First-principles data

aqueous complexation reaction [In(H2O)6]³⁺ + H2NSO3⁻ = [In(H2NSO3)(H2O)5]²⁺ + H2O, ligand, in any protonation state: sulfamate
functional: r2SCAN-D4/SMD//B3LYP-D4 with no outer waters
remark: the same calculation in ωB97M-V/SMD missed its lab check; the method's mean absolute error on like measurements is 8.8 log units
log K for binding at 25 °C: 4.5